Computed values

Compound & Space group & Method & Remark & Mixing enthalpy with respect to C2/m Li5InO4 and C2/m Na5InO4 [meV atom⁻¹] \\
\hline
Na2Li3InO4 & C2 & r2SCAN+D3(BJ)-ATM & doubtful: it includes the strain energy of another functional's geometry & 30.08 \\